{"compound": "La2In", "space_group": "P63/mmc, #194", "system": "(0001)-plane biaxial strain: +3%", "method": "PBE", "calculated energy band gap [eV]": 0.00}